Simulation summary

With r2SCAN+U, we obtain for the (100) face of GeVO4 in Cmmm (top layer O, then GeVO2) an outer atoms move out from slab middle (O) of -0.04 Å. Calculations on Cd-site Li in Cu2CdSiTe2Se2 in Fmm2 (optimal growth conditions for forming the defect) with r2SCAN+rVV10 with HSE06 band edges yield a formation energy with Fermi level in mid gap of 0.09 eV. Calculations on Si-site B in AgAlSiSe4 in I-4 with r2SCAN+rVV10 with HSE06 band edges yield a transition level above valence band (0/-1) of 0.21 eV and a transition level below conduction band (0/-1) of 2.72 eV. With r2SCAN with HSE06 band edges, we obtain for Zn-site Ni in zinc-blende ZnSe in F-43m (remark: further charges may be stable) an emission width at 300 K (hole capture at charge -1) of 0.24 eV. Calculations on the (100) face of Fe3Al2Si4 in Cmcm (top layer Fe3Al2Si4, then Fe3Al2Si4) with r²SCAN yield a surface energy of 2.12 J/m2. Calculations on the (11-21) surface of SrAu5 in P6/mmm (ending in half a plane of Au over SrAu4) with r²SCAN yield a tensile surface stress averaged over directions of 1.4 N/m. Calculations on the (011) face of kotoite-type Cd3(BO3)2 (top layer O, then CdO, from the bulk band edges) with r²SCAN yield an ionization energy of 5.79 eV. With r2SCAN with HSE06 band edges, we obtain for a vacancy on the O sublattice in BaSr2AlO4F in I4/mcm a zero phonon line (hole capture at charge 0) of 3.35 eV, a relaxation energy (hole capture at charge 0) of 1.01 eV, a mean phonon energy (hole capture at charge 0) of 57 meV, a lower bound on the Huang Rhys factor (hole capture at charge 0) of 17.7, a classical barrier to nonradiative capture (hole capture at charge 0) of 1.35 eV and an emission peak if radiative (hole capture at charge 0) of 2.34 eV. With r2SCAN with HSE06 band edges, we obtain for a vacancy on the S sublattice in Cu2HgSnSeS3 in Cm (2a site at x = 0.89, y = 0, z = 0.77, growth conditions giving the lowest defect formation energy) a formation energy with Fermi level at valence band top (charge 0) of 0.60 eV and a formation energy with Fermi level at valence band top (charge -1) of 1.80 eV. Calculations on La-site Sr complexed with O-site N in rhombohedral LaAlO3 in R-3c with HSE06 yield a binding energy (positive if they attract) (N_O(+4) + Sr_La(-1) → N_O–Sr_La(+3)) of 0.70 eV, a binding energy (positive if they attract) (N_O(+3) + Sr_La(-1) → N_O–Sr_La(+2)) of 0.51 eV, a binding energy (positive if they attract) (N_O(0) + Sr_La(-1) → N_O–Sr_La(-1)) of 0.01 eV and a binding energy (positive if they attract) (N_O(-1) + Sr_La(-1) → N_O–Sr_La(-2)) of -0.22 eV. Calculations on the (001) face of RbSb2 in C2/m (top layer Sb, then Rb, from the bulk band edges) with r2SCAN+rVV10 yield an ionization energy of 3.43 eV. Calculations on Ag2As2Se5 in C2/m with r2SCAN+rVV10 yield an exfoliation energy of 20.5 meV/Å², an exfoliation energy of 56 meV/atom, a layer states at Fermi level of 0.36 per eV per atom, a layer work function of 5.32 eV and a layer thickness between outermost nuclei of 6.65 Å.